Relaxed structures from a DFT study of the step AlMe3 → AlMe2* + Me* on bare Mo(110)

They can include metastable forms, forms that only their symmetry keeps from distorting, and reference structures, such as a clean host or a free molecule. Many lattices were held, and may come from another functional. Learned potentials proposed many of the starting structures, and made any amorphous part.

A slab (1 Al, 3 C, 9 H and 64 Mo atoms), relaxed in r2SCAN+rVV10 with the first 32 atoms held:
77
Lattice="10.8912 0 0 -3.6304 10.2683 0 0 0 21" pbc="T T F"
Mo 0.908 1.284 4.75
Mo 3.63 1.284 4.75
Mo 6.353 1.284 4.75
Mo 9.076 1.284 4.75
Mo 0 3.851 4.75
Mo 2.723 3.851 4.75
Mo 5.446 3.851 4.75
Mo 8.168 3.851 4.75
Mo -0.908 6.418 4.75
Mo 1.815 6.418 4.75
Mo 4.538 6.418 4.75
Mo 7.261 6.418 4.75
Mo -1.815 8.985 4.75
Mo 0.908 8.985 4.75
Mo 3.63 8.985 4.75
Mo 6.353 8.985 4.75
Mo 0 0 6.973
Mo 2.723 0 6.973
Mo 5.446 0 6.973
Mo 8.168 0 6.973
Mo -0.908 2.567 6.973
Mo 1.815 2.567 6.973
Mo 4.538 2.567 6.973
Mo 7.261 2.567 6.973
Mo -1.815 5.134 6.973
Mo 0.908 5.134 6.973
Mo 3.63 5.134 6.973
Mo 6.353 5.134 6.973
Mo -2.723 7.701 6.973
Mo 0 7.701 6.973
Mo 2.723 7.701 6.973
Mo 5.446 7.701 6.973
Mo 0.895 1.292 9.215
Mo 3.622 1.262 9.166
Mo 6.359 1.28 9.199
Mo 9.054 1.284 9.202
Mo 8.171 3.842 9.205
Mo 0 3.852 9.211
Mo 2.711 3.853 9.213
Mo 5.425 3.863 9.195
Mo -0.899 6.42 9.199
Mo 1.842 6.412 9.213
Mo 4.541 6.423 9.201
Mo 7.274 6.434 9.167
Mo -1.814 8.987 9.194
Mo 0.912 8.98 9.195
Mo 3.628 8.986 9.212
Mo 6.35 8.987 9.21
Mo 2.721 0.005 11.305
Mo 5.446 0.007 11.334
Mo 8.172 0.025 11.328
Mo 4.505 2.513 11.268
Mo 0.856 5.109 11.346
Mo 6.386 5.168 11.284
Mo 9.01 5.176 11.331
Mo -0.001 7.676 11.326
Mo 2.717 7.712 11.309
Mo 5.446 7.722 11.327
Mo 8.166 7.694 11.314
Mo -3.617 10.262 11.321
Mo 1.841 2.536 11.365
Mo 7.274 2.592 11.381
Mo 9.968 2.604 11.372
Mo 3.667 5.139 11.526
C 0.6 3.424 13.078
H 2.849 5.818 13.418
H -0.356 3.018 13.495
Al 5.234 3.929 13.459
H 0.642 4.472 13.47
H 1.398 2.876 13.625
C 3.635 5.203 13.927
H 4.179 5.923 14.546
H 3.07 4.522 14.574
H 6.769 2.731 15.141
C 5.923 3.42 15.222
H 5.145 2.928 15.816
H 6.258 4.304 15.776

A slab (1 Al, 3 C, 9 H and 64 Mo atoms), relaxed in rev-vdW-DF2 with the first 32 atoms held:
77
Lattice="10.8912 0 0 -3.6304 10.2683 0 0 0 21" pbc="T T F"
Mo 0.908 1.284 4.75
Mo 3.63 1.284 4.75
Mo 6.353 1.284 4.75
Mo 9.076 1.284 4.75
Mo 0 3.851 4.75
Mo 2.723 3.851 4.75
Mo 5.446 3.851 4.75
Mo 8.168 3.851 4.75
Mo -0.908 6.418 4.75
Mo 1.815 6.418 4.75
Mo 4.538 6.418 4.75
Mo 7.261 6.418 4.75
Mo -1.815 8.985 4.75
Mo 0.908 8.985 4.75
Mo 3.63 8.985 4.75
Mo 6.353 8.985 4.75
Mo 0 0 6.973
Mo 2.723 0 6.973
Mo 5.446 0 6.973
Mo 8.168 0 6.973
Mo -0.908 2.567 6.973
Mo 1.815 2.567 6.973
Mo 4.538 2.567 6.973
Mo 7.261 2.567 6.973
Mo -1.815 5.134 6.973
Mo 0.908 5.134 6.973
Mo 3.63 5.134 6.973
Mo 6.353 5.134 6.973
Mo -2.723 7.701 6.973
Mo 0 7.701 6.973
Mo 2.723 7.701 6.973
Mo 5.446 7.701 6.973
Mo 0.896 1.293 9.21
Mo 3.621 1.262 9.161
Mo 6.359 1.281 9.194
Mo 9.054 1.284 9.196
Mo 8.171 3.841 9.198
Mo 0 3.851 9.203
Mo 2.711 3.854 9.21
Mo 5.425 3.864 9.192
Mo -0.898 6.42 9.194
Mo 1.842 6.411 9.208
Mo 4.54 6.421 9.197
Mo 7.274 6.435 9.161
Mo -1.815 8.987 9.191
Mo 0.912 8.981 9.191
Mo 3.629 8.986 9.206
Mo 6.349 8.987 9.204
Mo 2.722 0.003 11.302
Mo 5.446 0.007 11.327
Mo 8.171 0.024 11.324
Mo 4.509 2.515 11.266
Mo 0.854 5.105 11.34
Mo 6.385 5.167 11.278
Mo 9.011 5.175 11.32
Mo 0 7.678 11.319
Mo 2.718 7.713 11.302
Mo 5.447 7.722 11.322
Mo 8.165 7.696 11.311
Mo -3.621 10.263 11.314
Mo 1.845 2.533 11.358
Mo -0.921 2.606 11.364
Mo 7.273 2.59 11.37
Mo 3.664 5.14 11.512
C 0.598 3.418 13.065
H 2.833 5.843 13.396
H -0.365 3.003 13.484
Al 5.236 3.941 13.46
H 0.636 4.475 13.463
H 1.406 2.866 13.616
C 3.621 5.223 13.916
H 4.169 5.952 14.537
H 3.048 4.541 14.57
H 6.766 2.726 15.15
C 5.924 3.431 15.238
H 5.134 2.948 15.839
H 6.273 4.322 15.787

A slab (1 Al, 3 C, 9 H and 64 Mo atoms), relaxed in PBEsol with the first 32 atoms held:
77
Lattice="10.8912 0 0 -3.6304 10.2683 0 0 0 21" pbc="T T F"
Mo 0.908 1.284 4.75
Mo 3.63 1.284 4.75
Mo 6.353 1.284 4.75
Mo 9.076 1.284 4.75
Mo 0 3.851 4.75
Mo 2.723 3.851 4.75
Mo 5.446 3.851 4.75
Mo 8.168 3.851 4.75
Mo -0.908 6.418 4.75
Mo 1.815 6.418 4.75
Mo 4.538 6.418 4.75
Mo 7.261 6.418 4.75
Mo -1.815 8.985 4.75
Mo 0.908 8.985 4.75
Mo 3.63 8.985 4.75
Mo 6.353 8.985 4.75
Mo 0 0 6.973
Mo 2.723 0 6.973
Mo 5.446 0 6.973
Mo 8.168 0 6.973
Mo -0.908 2.567 6.973
Mo 1.815 2.567 6.973
Mo 4.538 2.567 6.973
Mo 7.261 2.567 6.973
Mo -1.815 5.134 6.973
Mo 0.908 5.134 6.973
Mo 3.63 5.134 6.973
Mo 6.353 5.134 6.973
Mo -2.723 7.701 6.973
Mo 0 7.701 6.973
Mo 2.723 7.701 6.973
Mo 5.446 7.701 6.973
Mo 3.621 1.262 9.138
Mo 7.274 6.436 9.138
Mo 0.893 1.292 9.186
Mo 6.358 1.281 9.171
Mo 9.052 1.282 9.172
Mo 8.17 3.841 9.176
Mo 0 3.851 9.177
Mo 2.71 3.854 9.186
Mo 5.424 3.863 9.168
Mo -0.898 6.42 9.171
Mo 1.845 6.413 9.183
Mo 4.542 6.423 9.174
Mo -1.814 8.988 9.169
Mo 0.912 8.981 9.167
Mo 3.629 8.986 9.185
Mo 6.349 8.987 9.182
Mo 2.722 0.001 11.249
Mo 4.509 2.511 11.216
Mo 6.39 5.169 11.227
Mo 2.717 7.711 11.249
Mo 5.445 0.007 11.271
Mo 8.171 0.026 11.268
Mo 1.849 2.528 11.304
Mo -0.924 2.611 11.31
Mo 7.27 2.594 11.321
Mo 0.848 5.101 11.288
Mo 9.009 5.177 11.271
Mo -0.003 7.677 11.265
Mo 5.449 7.722 11.268
Mo 8.166 7.693 11.256
Mo -3.621 10.262 11.26
Mo 3.665 5.14 11.463
C 0.585 3.424 12.95
H 2.81 5.829 13.266
H -0.377 3.004 13.385
Al 5.242 3.95 13.389
H 0.63 4.482 13.362
H 1.404 2.864 13.489
C 3.609 5.217 13.805
H 4.133 5.96 14.432
H 3.029 4.534 14.454
H 6.736 2.777 15.125
C 5.884 3.474 15.186
H 6.211 4.376 15.733
H 5.084 2.989 15.773
